DFT results

When hexagonal NaTe in P6_3/mmc (under 0.5 GPa) is calculated with OFR2, the V/N is 30.6 Å3/atom.
We ran PET-OMat-S+D3(BJ) (machine-learned potential) on tetragonal Sr2Ca2AsBiO in I4mm and found that its V/N is 26.2 Å3/atom.